r2SCAN meta-GGA gives orthorhombic cadmium arsenide (CdAs) (No. 61) a second-order elastic constant C44 of 20.0 GPa, a second-order elastic constant C55 of 34.8 GPa and a second-order elastic constant C66 of 27.9 GPa.